First-principles data

According to r2SCAN, ZrPdZnAl in F-43m has a formation energy of -0.60 eV per atom.
According to r2SCAN, Mg4Rh3Ag in R-3m has an EFG tensor eigenvalue Vzz for Ag of 1.62 ×10²¹ V/m² and an EFG asymmetry parameter η at the Ag site of 0.00.
At the r2SCAN level, YAu4Al3 in P4/mmm shows a width of the hyperbolic frequency range of 0.00 eV and an average interband contribution to Im(ε) in the 800–2500 nm range of 41.
According to r2SCAN, Ti2VRu3 in P4/mmm has a magnetic moment of 0.00 Bohr magnetons per atom.
At the r2SCAN+rVV10 level, the 121Sb Mössbauer spectrum of Ba2GeSb2 in C2/m shows an average Mössbauer isomer shift (IS) referenced to InSb of 0.06 mm/s.
According to r2SCAN, BaVO2(PO4) in P21/c has an average net Bader charge per Ba atom of 1.72 e, an average net Bader charge per V atom of 2.32 e, an average net Bader charge per P atom of 3.86 e and an average net Bader charge per O atom of -1.32 e.
According to r2SCAN shifted to the HSE06 gap, InAlN2 in Pna21 has a long-wavelength index of refraction of 2.26, an ion-clamped dielectric constant of 5.09, a refractive index at 589 nm of 2.36, a Δn (long-wavelength limit) of 0.054, a birefringence at 589 nm of 0.068 and a constringence of 13.
According to r2SCAN, Zr4PN3 in P63/mmc has a Zr 4d contribution to N(EF) in states per eV per Zr atom of 0.31, a P 3p contribution to N(EF) in states per eV per P atom of 0.084 and a N 2p contribution to N(EF) in states per eV per N atom of 0.057.
According to r2SCAN, Mg8Au6Al in R-3 has a perceptual lightness L* of 85, a redness (a*) of -2, a CIE 1976 b* coordinate of 2 and a CIELAB chroma C* of 2.
At the r2SCAN level, ScZn2Ga in P4/mmm shows an occupation n_3d per Sc atom of 2.3, a Sc 3d-band center vs. EF (occupied states) of -1.60 eV, an occupation n_3d per Zn atom of 9.9, a Zn 3d-band center vs. EF (occupied states) of -7.26 eV, an occupation n_4s per Ga atom of 1.4 and a Ga 4s-band center vs. EF (occupied states) of -6.24 eV.
According to r2SCAN, SrPb2HgF8 in Pmmm has a m*h,b of 2.3 mₑ, a hole effective mass along c of 3.6 mₑ and an a-axis hole mass mh,a of 8.2 mₑ.
At the r2SCAN shifted to the HSE06 gap level, Ca(IO3)2·H2O in P21/c shows a long-wavelength index of refraction of 1.88, an ion-clamped dielectric constant of 3.52, a refractive index at 589 nm of 1.92, a Δn (long-wavelength limit) of 0.079, a birefringence at 589 nm of 0.086 and a constringence of 32. When it is measured, the refractive index is 1.7985 (brueggenite, at 589 nm).